First-principles data

When Al(CH<sub>3</sub>O)(CH<sub>3</sub>)<sub>2</sub> surface species on an Al<sub>3</sub>Ta(110) slab with aluminum termination is calculated with rev-vdW-DF2, the shortest Al_ads–Al_surf distance is 2.71 Å, the closest Al(ads)–Ta(surf) contact is 2.79 Å, the closest C(ads)–Al(surf) contact is 2.17 Å, the closest O(ads)–Al(surf) contact is 1.90 Å, the maximum Al-C bond length within the adsorbate is 2.30 Å and the intramolecular Al–O bond length of the adsorbed species is 1.88 Å.

When adsorbed Al(CH<sub>3</sub>)Cl on Al/Sc-terminated Al<sub>3</sub>Sc(111) is calculated with rev-vdW-DF2, the shortest Al_ads–Al_surf distance is 2.67 Å, the closest Al(ads)–Sc(surf) contact is 2.97 Å, the closest Cl(ads)–Sc(surf) contact is 2.61 Å, the intramolecular Al–C bond length of the adsorbed species is 1.96 Å, the intramolecular C–H bond length of the adsorbed species is 1.10 Å and the intramolecular Al–Cl bond length of the adsorbed species is 2.28 Å.